Computed values

| formula | space group | system | functional | remark | result |
|---|---|---|---|---|---|
| hcp/hcp interface with Re(0001) ∥ Ru(0001) | - | bottom-up layer order, up to 1% applied strain, close-packed rows parallel | r2SCAN + Landauer transport | this method missed its lab check; an idealized interface; may not be converged | specific resistance 0.445 fΩ m²; mean electron reflection probability (incident from the lower Re) 40.0 %; mean electron reflection probability (incident from the upper Ru) 43.3 %; Landauer conductance per area 0.9357 ×10¹⁵ S/m² |
| the gas-phase dissociation GaMe2(O2CH)⁺ → GaMe(O2CH) + CH3⁺ | - | - | ωB97M-V//ωB97X-D3(BJ) | not checked against measurements | dissociation energy at 0 K 3.84 eV |
| rock-salt LuS | Fm-3m | - | RPBE | not checked against measurements; the phonons aren't converged | product ρλ of resistivity and mean free path (constant mean free path) 9.72 ×10⁻¹⁶ Ω m² |
| a-InGaZnO4 at a low density of 5.53 g/cm³ | - | Ga atom (bonded to 4 O; 3.78 Å from the defect) at an O vacancy (charge +2; the missing O was bonded to 1 In, 1 Ga and 2 Zn; nearest metals Ga at 2.4 Å, In at 2.5 Å, Zn at 2.5 Å, Zn at 2.8 Å and Ga at 3.2 Å) | HSE06 on r2SCAN geometries | such values missed their lab check; a learned potential made the glass | quadrupole coupling C_Q of ⁷¹Ga 25.8 MHz |
| quartz (SiO2) | P3_221, trigonal | (Va_Si + F_O) complex, lowest-energy configuration for each charge state | HSE06 hybrid DFT | the supercell may bias an open shell's anisotropy; not checked against measurements | slope of the formation energy with tensile biaxial strain in the (001) plane (charge 0) -73 meV/%; slope of the formation energy with tensile strain under uniaxial stress along [100] (charge 0, minimum over orientations) -57 meV/%; slope of the formation energy with tensile strain under uniaxial stress along [100] (charge 0, maximum over orientations) 7 meV/% |
| 2×1-reconstructed (100) face of germanium with one hydrogen atom chemisorbed on every dimer atom | - | band of the rock of CH3 bonded to N (mixed with the N-C stretch of CH2 bonded to C and N; the higher in wavenumber of 2 such; 3 modes per cell) at the reacting site after the step Ge-H* + Hf(NEtMe)4 → Ge-Hf(NEtMe)3* + HNEtMe, slab model with a cell area of 1.3 nm² | r2SCAN+rVV10 | not checked against measurements; this method's intensities are noisy on Si and Ge, and weak ones by twofold or more; the product may have lower forms | infrared intensity (per cell, field normal to the surface) 17 km/mol |
| indium gallium oxide (amorphous, 3 In per 1 Ga) | - | O atom (bonded to 4 In at 2.16 to 2.28 Å), melt-quench model no. 2, without defects | r2SCAN with semicore states | such values missed their lab check; a learned potential made the glass | quadrupole coupling C_Q of ¹⁷O 1.50 MHz |
| anatase TiO2 co-doped with 1 Y and 1 Sb on Ti sites per 8 formula units | - | most stable arrangement identified, P1 cell fully relaxed at 0 GPa, ideal anatase axis convention with a ≤ b | PBEsol on r2SCAN+rVV10 geometries | not checked against measurements | mean Born effective charge of Ti along a 5.95 e; mean Born effective charge of Ti along b 6.06 e; mean Born effective charge of Ti along c 5.12 e; mean Born effective charge of Y along a 3.77 e; mean Born effective charge of Y along b 4.18 e; mean Born effective charge of Y along c 4.27 e |
| gaseous tetrakis(dimethylamido)molybdenum (Mo(NMe2)4) | - | Mo atom (bonded to 4 N), isolated-molecule calculation | RPBE ΔSCF on r2SCAN+rVV10 geometries | its lab check passed, but lacked some of these elements; less sure for a transition metal in a compound | core-level Mo 3d5/2 binding-energy shift (relative to Mo bonded to 6 C in gaseous hexacarbonylmolybdenum) -1.39 eV |
| gas-phase ligand-exchange reaction ScBr3 + AlH3 → ScHBr2 + AlH2Br | - | - | PW6B95-D3(BJ)//ωB97X-D3(BJ) | not checked against measurements | reaction enthalpy at 298 K 61.9 kJ/mol |
| freestanding polar orthorhombic (Pmn2_1) HfO2 (101) slab with 8 cation layers | - | bare slab, face polarity assigned from the unrelaxed cut, indices in the 3.4 × 5.1 × 3.8 Å basis | HSE06 on r2SCAN+rVV10 geometries | not checked against measurements; the film left that phase as it relaxed, and what it became depends on the search; the k-mesh can miss a band edge | ionisation energy (polarization's positive face) 8.26 eV; ionisation energy (polarization's negative face) 8.13 eV; electron affinity (polarization's positive face) 2.93 eV; electron affinity (polarization's negative face) 2.80 eV; calculated band gap (counting any surface states) 5.33 eV |
| pristine Pt(111) | - | tetrakis(dimethylamido)molybdenum adsorbed, 1.07 nm² periodic slab model | transition-state theory on optB88-vdW//r2SCAN+rVV10 | not checked against measurements; its electronic state is in doubt | Arrhenius activation energy of molecular desorption (250 °C) 3.54 eV; log10 of the rate constant of molecular desorption in s⁻¹ (150 °C) -19.1; log10 of the rate constant of molecular desorption in s⁻¹ (250 °C) -11.0; log10 of the rate constant of molecular desorption in s⁻¹ (350 °C) -5.5; log10 of the rate constant of molecular desorption in s⁻¹ (450 °C) -1.6 |
| the gas-phase reaction BBr → B + Br | - | - | ωB97M-V//PBE0-D3(BJ) | not checked against measurements | bond dissociation enthalpy at 298 K 424.0 kJ/mol; Gibbs energy of reaction at 298 K and 1 bar 393 kJ/mol; Gibbs energy of reaction at 500 K and 1 bar 372 kJ/mol; Gibbs energy of reaction at 700 K and 1 bar 350 kJ/mol |
| zircon-type ZrSiO4 | - | (H_i + F_O) complex, lowest-energy configuration for each charge state | HSE06 hybrid DFT | not checked against measurements | change in formation energy at a hydrostatic volume change of -1.5% (charge 0) 44 meV; change in formation energy at a hydrostatic volume change of +1.5% (charge 0) -59 meV; change in formation energy at -2% biaxial strain in the (001) plane (charge 0) -6 meV; change in formation energy at +2% biaxial strain in the (001) plane (charge 0) -24 meV; change in formation energy at -1% strain under uniaxial stress along [100] in the most favourable orientation (charge 0) -8 meV; change in formation energy at +1% strain under uniaxial stress along [100] in the most favourable orientation (charge 0) -13 meV |
| H-covered 4H-SiC(000-1) with bilayer steps | - | loss peak (mostly the Si-H stretch of SiH bonded to three C) in the infrared difference spectrum (after less before, reacting groups only, field normal to the surface, 20 cm-1 line width) of the step SiH2(g) + H* → SiH3* (at a surface Si atom at a step's edge; with very narrow terraces), 2.6 nm² cell | r2SCAN+rVV10 | not checked against measurements; the product may have lower forms | infrared intensity lost (per cell, as that of one line of the same height) 6.5 km/mol |
| clean (100) surface of copper in comparison with amorphous SiO2 bearing 4.1 OH per square nanometer | - | initial uptake of HfCl4 with no inhibitor, at 10 Pa precursor | transition-state theory on r2SCAN+rVV10 (no better than guessing on published processes) | this method missed its lab check on sticking probabilities; first steps on ideal surfaces, not a film's selectivity; one patch of a glass that a learned potential made; the slab has a lower form; this approach missed its lab check on selectivity; uptake on Cu(100) may be too high | log10 of the uptake rate on Cu(100) over that on SiO2 (150 °C) 0.0 |
| hydroxylated anatase TiO2(001), with 4.7 terminal OH per nm², after replacing 4.7 OH per nm² by Cl | - | removal of one surface atom as TiCl4(g), 1.28 nm² cell | rev-vdW-DF2//r2SCAN+rVV10 | not checked against measurements; an upper bound | removal energy (at the easiest site found, with any ligands taken from the surface) 4.08 eV |
| otherwise H-covered Si(110) | - | reaction Br* + H* → HBr(g) (recombinative desorption) at two bonded surface atoms (Si-Br and Si-H), 1.25 nm² cell | transition-state theory on r2SCAN+rVV10 | this method missed its lab check on barriers; the products lie above the transition state; the saddle may be that of another motion | log10 of the rate constant of crossing the barrier in s⁻¹ (400 °C) -7.9; log10 of the rate constant of crossing the barrier in s⁻¹ (600 °C) -3.0; log10 of the rate constant of crossing the barrier in s⁻¹ (800 °C) 0.1; log10 of the rate constant of crossing the barrier in s⁻¹ (1000 °C) 2.2 |
| isolated Ti_ad on Cu(111) (biaxial tension, ε = 1.5%) | - | - | transition-state theory on r2SCAN+rVV10 | not checked against measurements; only a scale, as the barrier is under 3 kT | rate per path of hopping in the easiest direction (25 °C) 1.1e+12 s⁻¹; rate per path of hopping in the easiest direction (100 °C) 1.2e+12 s⁻¹; rate per path of hopping in the easiest direction (250 °C) 1.4e+12 s⁻¹; rate per path of hopping in the easiest direction (400 °C) 1.5e+12 s⁻¹ |
| the reaction C2H5* → C2H4* + H* on Rh(111) | - | - | r2SCAN+rVV10//rev-vdW-DF2 | the same calculation in rev-vdW-DF2 missed its lab check; the slab's lower magnetic state isn't used | activation barrier from the adsorbed reactant 0.32 eV |
| short-circuited Mo(110)/Pca2_1-Hf0.5Zr0.5O2(001)/Mo(110) heterostructure | - | 8 cation planes thick, ordered alloy, bcc Mo strained to fit the film, abrupt single-domain model, polarization counted from cubic fluorite, planes counted from the interface that the polarization points away from | r2SCAN+rVV10 | not checked against measurements | out-of-plane polar cation-anion offset in cation plane 2 0.27 Å; out-of-plane polar cation-anion offset in cation plane 3 0.28 Å; out-of-plane polar cation-anion offset in cation plane 4 0.28 Å; out-of-plane polar cation-anion offset in cation plane 5 0.29 Å; out-of-plane polar cation-anion offset in cation plane 6 0.29 Å; out-of-plane polar cation-anion offset in cation plane 7 0.28 Å |
| first intermediate in the aqueous cleavage of the Si-N bond of Si(NH2)2F-NHSiH3 (a cluster model of silicon nitride) by water (helped by acetic acid) | - | 3 further explicit waters, etchant at 1 mol/L, associative path; at this point: adduct | ωB97M-V/SMD//B3LYP-D4 | - | Si-N Wiberg bond order (bond to the leaving group) 0.78; intrinsic atomic orbital charge on the central Si 1.81 e; intrinsic atomic orbital charge on the leaving N -1.18 e; Si-O Wiberg bond order (new bond) 0.42 |
| a free-standing (100) film of 6 cation layers cut from rutile (P42/mnm) SnO2 | - | in-plane lattice relaxed, with areas as cut, bare | r2SCAN+rVV10 | not checked against measurements | mean cation Bader charge in cation layer 1 (counted from the surface, mean of both faces) 2.46 e; mean cation Bader charge in cation layer 2 (counted from the surface, mean of both faces) 2.60 e; mean cation Bader charge in cation layer 3 (counted from the surface, mean of both faces) 2.61 e |
| amorphous In2O3 | - | reaction In-O + H2O → In-OH + H-O of one molecule with one In-O bond, at one 2.23 Å bond picked as typical, with the attacked In bonded to 6 O, and the leaving O to 4 In at angles of 101°, 103° and 114° to the bond, in the product | r2SCAN+rVV10 | a learned potential made the glass; other bonds change too | Bader charge of the attacked In 1.93 e; Bader charge of the leaving O -1.28 e; Bader charge of the molecule's O -1.32 e; Bader charge of the transferred H 0.63 e |